According to DFT-PBEsol, intermetallic W₈Ru₆CoNi in Cmmm has an E_f of 0.04 eV atom⁻¹.
At the MACE-MPA-0 (machine-learned potential) level, Y₄SiAs₂Se in I-4m2 shows an E_f of -1.44 eV atom⁻¹.
At the DFT-PBEsol level, intermetallic VCrMoMn₃ in I4/mmm shows an E_f of -0.04 eV atom⁻¹.
At the DFT-r2SCAN level, NbMo3Co3 in P-6m2 shows an E_f of 0.05 eV atom⁻¹.
According to DFT-HSE06, MgSc2Sn2 in P4/mbm (remark: doubtful: it includes the strain energy of another functional's geometry) has an E_f of -0.56 eV atom⁻¹.
According to SevenNet-0 (machine-learned potential), cobalt gallium germanide (CoGaGe) in P4/nmm has an E_f of -0.24 eV atom⁻¹.
At the DFT-HSE06 level, Zr2Ta3C5 in R-3m shows an E_f of -0.90 eV atom⁻¹.
At the optB88-vdW level, strontium sulfide (SrS₃) in Aea2 shows an E_f of -1.30 eV atom⁻¹.